1. amorphous InGaZnO4 (quenching rate = 270 K/ps) with one O atom replaced by N, at an O site originally bonded to Zn at 1.87 Å, Zn at 1.98 Å, In at 2.08 Å, In at 2.22 Å: DD-PBE0 (remark: a learned potential made the glass; not checked against measurements, and a related check on crystals missed; one site in one model; includes a lasting rearrangement of the glass) (+1/−1) level's depth below the conduction band minimum 1.14 eV, (+1/−1) level relative to the valence band maximum 2.15 eV